Computed values

When the (11-20) surface of NaBC (P63/mmc) (4.2 Å film) is calculated with HLE17, the IP is 3.73 eV.

When a neutral Al-on-In antisite (site 2 of 2) in InAl2N3 (R3) (24-atom cell) is calculated with r2SCAN meta-GGA, the average outward breathing displacement of the defect's nearest neighbours is -0.200 angstrom and the largest atomic shift in the host crystal is 0.234 angstrom.

We ran r2SCAN meta-GGA on Pd-site In (11-fold site) in As1 Au1 Pd5 (P4/mmm, tetragonal) (1-in-20 replacement) and found that its D(E) averaged from about 0.4 eV below to about 0.4 eV above E_F is 0.450 states/eV per atom.

When the (0001) surface of CaAu3Zn3 (P63/m) (10.5 Å film) is calculated with HSE06 hybrid DFT (remark: doubtful), the D(E) averaged from about 0.2 eV below to about 0.2 eV above E_F is 0.258 states/eV per atom.

When the (100) surface of Cd2 S1 Se4 Zn3 (C2, monoclinic) (slab thickness = 4.6 Å) is calculated with r²SCAN+D4, the IP is 6.20 eV.

When Hg2 Te7 Zn5 (R3m, rhombohedral) is calculated with r2SCAN meta-GGA, the cell parameter a is 4.408 angstrom and the lattice constant c is 75.98 angstrom.

When P-site Te (site 2 of 2) in Mg1 P2 (Pna2_1, orthorhombic) (1-in-16 replacement) is calculated with DFT (PBEsol), the ΔE_sub is 1.04 eV.

When As-site Si (site 2 of 6) in As6 Ga1 In6 P1 (Cm, monoclinic) (1-in-18 replacement) is calculated with r²SCAN+D3(BJ) (remark: doubtful: it includes the strain energy of another functional's geometry), the ΔE_sub is 1.74 eV.

When C-site B in C1 Mg1 Sb1 Sc2 (P2/m, monoclinic) (1-in-6 replacement) is calculated with HSE06 hybrid DFT, the D(E) averaged from about 0.4 eV below to about 0.4 eV above E_F is 0.285 states/eV per atom.

We ran DFT (PBEsol) on Cu substituting for Ag (next to 8 Ag and 4 Zn) in Ag4Zn (C2/m) (1 in 28) and found that its D(E) averaged from about 0.4 eV below to about 0.4 eV above E_F is 0.261 states/eV per atom.

When Se-site P (site 3 of 6) in Ge8 S1 Se6 Te1 (P1, triclinic) (1-in-12 replacement) is calculated with DFT (PBEsol), the cell parameter a is 3.886 angstrom, the b is 7.015 angstrom, the lattice constant c is 13.46 angstrom, the average distance from the dopant site to its 6 nearest neighbors is 2.635 angstrom and the volumetric strain based on volume per atom is -1.921 %.

We ran WC on the (101) surface of As2 Co2 La1 (I4/mmm, tetragonal) (slab thickness = 7.5 Å) and found that its electron work function is 4.25 eV.

We ran DFT (PBEsol) on H1 Mg1 N1 (Ama2, orthorhombic) and found that its computed widest band gap in the vicinity of the Fermi level is 2.462 eV and its computed E_LUMO − E_HOMO is 2.462 eV.

We ran HSE06 hybrid DFT on the (010) surface of La3FeC3 (Cmcm) (10.6 Å film) and found that its D(E) averaged from about 0.2 eV below to about 0.2 eV above E_F is 0.259 states/eV per atom, its spin polarization around the Fermi energy is 21.10 % and its highest spin magnetic moment among all atomic sites is 1.974 Bohr magnetons.

When the (10-10) surface of Co3 Ga1 Mg2 (P6_3/mmc, hexagonal) (slab thickness = 4.2 Å) is calculated with HSE06 hybrid DFT, the D(E) averaged from about 0.2 eV below to about 0.2 eV above E_F is 0.264 states/eV per atom, the spin polarization around the Fermi energy is 40.25 % and the highest spin magnetic moment among all atomic sites is 1.967 Bohr magnetons.

We ran HSE06 hybrid DFT on As substituting for Te (6-fold site) in BaYCuTe3 (Cmcm) (1 in 18) (remark: doubtful: it includes the strain energy of another functional's geometry) and found that its ΔE_sub is 1.88 eV.

When a slab model of the (110) surface of Bi1 Mn1 O4 (thickness t ≈ 8 Å (ordered-cell indices)) is calculated with HSE03, the highest spin magnetic moment among all atomic sites is 2.363 Bohr magnetons.

We ran DFT (PBEsol) on the (010) surface of Ca1 Mg2 S3 (Immm, orthorhombic) (slab thickness = 13.5 Å) and found that its surface energy per unit area is 0.44 J/m2.

Measurements on Ag (Fm-3m) find a mean surface energy of 1.12 J/m² (at the melting point). When the (311) surface of Ag (Fm-3m) (7.3 Å film) is calculated with HSE06 hybrid DFT (remark: doubtful: it includes the strain energy of another functional's geometry), the surface energy per unit area is 0.91 J/m2.

When Hg-site Zn in cubic HgF2 (1-in-16 replacement) is calculated with r2SCAN meta-GGA, the cell parameter a is 5.537 angstrom, the average distance from the dopant site to its 8 nearest neighbors is 2.313 angstrom and the volumetric strain based on volume per atom is -0.528 %.

We ran r2SCAN meta-GGA on Ba4GaO (Pmn21) and found that its cell parameter a is 10.96 angstrom, its b is 7.749 angstrom, its lattice constant c is 5.730 angstrom, its density ρ is 4.333 g/cm3, its mean nearest-neighbor separation is 2.695 angstrom and its minimum interatomic distance is 2.505 angstrom.

We ran r2SCAN meta-GGA on Te-site Bi (next to 4 Hg) in Cd1 Hg4 Se2 Te3 (F222, orthorhombic) (1-in-9 replacement) and found that its ΔE_sub is 1.38 eV.

We ran HSE06 hybrid DFT on the (100) surface of ordered GaAs0.5Sb0.5 (P2_1, monoclinic) (slab thickness = 3.8 Å) (remark: doubtful: this k-mesh is coarse for a metal) and found that its conduction band minimum below the vacuum level is 3.71 eV.

We ran PBEsol+DMFT on Ga1 O2 Pd1 (P6_3/mmc, hexagonal) and found that its highest long-lived on-site d-electron moment in the paramagnetic (PM) phase is 0.086 Bohr magnetons and its max. d-shell μ_inst is 0.884 Bohr magnetons.

We ran DFT (PBEsol) on YRhGa (Pnma) and found that its formation energy is -0.90 eV/atom.

We ran rMS-RPBEl on Cu1 Pd1 V2 (P4/mmm, tetragonal) and found that its D(E) averaged from about 0.4 eV below to about 0.4 eV above E_F is 0.952 states/eV per atom.

Measurements on NdP (Fm-3m) find an ordered moment of 1.8 μB (cubic, for Nd, 4.2 K). We ran mTASK on rock-salt NdP and found that its highest spin magnetic moment among all atomic sites is 2.911 Bohr magnetons.

When a neutral Na vacancy in NaLiBe2As2 (P-3m1) (54-atom cell, from the pure elements) is calculated with HSE06 hybrid DFT (remark: doubtful: it includes the strain energy of another functional's geometry), the formation enthalpy is 2.46 eV.

We ran DFT (PBEsol) on Cu4ZnAl (C2/m) and found that its D(E) averaged from about 0.2 eV below to about 0.2 eV above E_F is 0.267 states/eV per atom.

When the neutral Ge vacancy (next to 1 Si and 3 Sn) in ordered Si0.5Ge0.1875Sn0.3125 (P1, triclinic) (32-atom cell, chemical potentials of the pure elements) is calculated with DFT-LDA (remark: doubtful: it includes the strain energy of another functional's geometry), the formation enthalpy is 1.95 eV.

We ran r2SCAN meta-GGA on Ge3 Hf3 Ti2 (P6_3/mcm, hexagonal) and found that its cell parameter a is 7.805 angstrom and its lattice constant c is 5.333 angstrom.

We ran vdW-DF on Ca3 Hf2 N6 Sn1 (C2/m, monoclinic) and found that its hole effective mass (harmonic mean over directions) is 0.416 m0 and its E_mix (ref. CaHfN2 and CaSnN2, both R-3m) is 39.82 meV/atom.